DFT results

| Compound | Case | Theory | Remark | Δz(Si(NH₂), t = 65.23 fs) [Å] | Δz(Si(NH₂), t = 80.94 fs) [Å] | Δz(Si(NH₂), t = 97.44 fs) [Å] |
|---|---|---|---|---|---|---|
| mixed NH₂/OH/NH-terminated a-Si₂N₂O (1.7, 3.4 and 3.4 per nm² respectively) | recoil ejection of Si(NH2) from the surface, kick along the outward normal to the group Si(NH2) as a whole, which has 2 Si-O and 1 Si-N bonds to the surface and whose Si lies 2.33 Å below the highest atom, 1.18 nm² cell at 0 K, one trajectory after a recoil of 21.56 eV | r2SCAN molecular dynamics | a learned potential made the glass | 3.51 | 4.02 | 4.51 |